Computed values

gas-phase dissociative electron attachment e⁻ + Si(iPr)Cl3 → SiCl3⁻ + iPr by ωB97M-V//ωB97X-D3(BJ) (remark: not checked against measurements) → thermochemical threshold energy at 0 K 0.77 eV
electron-impact cracking of HfOI gas to HfI⁺ + O + 2e⁻ by r2SCAN-D4//ωB97X-D3(BJ) (remark: not checked against measurements) → thermochemical threshold energy at 0 K 14.66 eV